Compound & Symmetry & Case & Method & Result \\
\hline
CuIn2Se4 & I-4 & - & r2SCAN+rVV10 & crystallographic density D$_x$ 5.61 g/cm³; ΔE vs. competing phases 52 meV per atom; E$_{coh}$ 3.39 eV per atom; density of states at the Fermi level 0.68 per eV per atom \\
La9Ni5O19 & Fmm2 & interstitial C & r2SCAN+U & volume change on inserting one C atom 28.5 Å^3; change in total magnetic moment of the cell on adding one C atom 2 μ_B \\